- Y2Pt8P in Cm, no. 8, neutral Pt-site vacancy (site 2 of 5), 33-atom supercell, elemental reference states: GGA-PBEsol E_form 1.9 eV
- TiMnO4 in Cccm, no. 66, neutral Ti-on-Mn antisite, 36-atom supercell, elemental reference states: r²SCAN+rVV10 (remark: doubtful: it includes the strain energy of another functional's geometry) E_form -3.7 eV
- Hf3TaSe8 in P-3m1, no. 164, neutral O in an interstitial position, 36-atom supercell, elemental reference states: MS-PBEl (remark: doubtful: it includes the strain energy of another functional's geometry) E_form -1.5 eV
- Y6AlSb2 in P-62m, neutral Y vacancy (11-fold site), 27-atom cell, from the pure elements: HSE (remark: doubtful: it includes the strain energy of another functional's geometry) E_form 1.9 eV